Computed values

Q: What does PBEsol+DMFT give for PdPbI₆ in R-3m ((0001) biaxial strain, ε = -0.75%)?
A: The largest lasting moment of a d shell in the paramagnet is 0.015 μB, the largest instantaneous moment of a d shell is 0.794 μB and the mass enhancement of the quasiparticles is 1.006.

Task: estimate the PBEsol+DMFT result for NiAs-type NbS (pressure: 2.5 GPa).
Answer: largest lasting moment of a d shell in the paramagnet 0.095 μB, largest instantaneous moment of a d shell 1.692 μB and mass enhancement of the quasiparticles 1.121

Q: What does PBEsol+DMFT give for BaVO₃ in Cmmm?
A: The largest lasting moment of a d shell in the paramagnet is 0.452 μB, the largest instantaneous moment of a d shell is 1.594 μB and the mass enhancement of the quasiparticles is 1.687.

Q: What does PBEsol+DMFT give for MnPb₂ in I4/mcm (using the MnSn₂ cell parameters)?
A: The largest lasting moment of a d shell in the paramagnet is 2.424 μB and the largest instantaneous moment of a d shell is 2.893 μB.

Q: What does PBEsol+DMFT give for RuGa2Al6 in P-62m?
A: The largest lasting moment of a d shell in the paramagnet is 0.053 μB, the largest instantaneous moment of a d shell is 1.372 μB and the mass enhancement of the quasiparticles is 1.026.

Q: What does PBEsol+DMFT give for Li2RuBr6 in R-3?
A: The largest lasting moment of a d shell in the paramagnet is 1.749 μB and the largest instantaneous moment of a d shell is 2.144 μB.

Q: What does PBEsol+DMFT give for Ag4Au5Pd in P2/m?
A: The largest lasting moment of a d shell in the paramagnet is 0.006 μB, the largest instantaneous moment of a d shell is 0.593 μB and the mass enhancement of the quasiparticles is 1.006.

Q: What does PBEsol+DMFT give for Ta₅Ni in Cmmm?
A: The largest lasting moment of a d shell in the paramagnet is 0.102 μB, the largest instantaneous moment of a d shell is 1.081 μB and the mass enhancement of the quasiparticles is 1.066.

Q: What does PBEsol+DMFT give for Mg₄MnPd₅ in P4/mmm (remark: not the ground state)?
A: The largest lasting moment of a d shell in the paramagnet is 3.944 μB and the largest instantaneous moment of a d shell is 4.018 μB.

Q: What does PBEsol+DMFT give for FeZnPb₂O₆ in R3 (using the FeZnSn₂O₆ cell parameters)?
A: The largest lasting moment of a d shell in the paramagnet is 3.666 μB and the largest instantaneous moment of a d shell is 3.842 μB.

Task: estimate the PBEsol+DMFT result for CoNiCu3 in Imm2.
Answer: largest lasting moment of a d shell in the paramagnet 1.163 μB, largest instantaneous moment of a d shell 1.656 μB and mass enhancement of the quasiparticles 3.086

Q: What does PBEsol+DMFT give for Fe₃Ir₈ in C2/m?
A: The largest lasting moment of a d shell in the paramagnet is 1.168 μB, the largest instantaneous moment of a d shell is 2.147 μB and the mass enhancement of the quasiparticles is 1.795.